Task: estimate the HSE06 hybrid DFT result for the point defect B_{i} in GaAs (net charge -1 e) (remark: from a small supercell, whose images affect the defect strongly).
Answer: on-site force constant of B (softest direction) 11.7 eV/Å², on-site force constant of B (intermediate direction) 15.4 eV/Å² and on-site force constant of B (stiffest direction) 16.9 eV/Å²

Q: What does DFT (PBEsol) give for the point defect B_{In} in InN (q = +1, S = 1/2, B displaced from the lattice site) (remark: from a small supercell, whose images affect the defect strongly; the host's gap nearly or wholly closes in this functional; sensitive to a small gap between the defect's levels)?
A: The on-site force constant of B (softest direction) is 13.6 eV/Å², the on-site force constant of B (intermediate direction) is 22.5 eV/Å² and the on-site force constant of B (stiffest direction) is 22.7 eV/Å².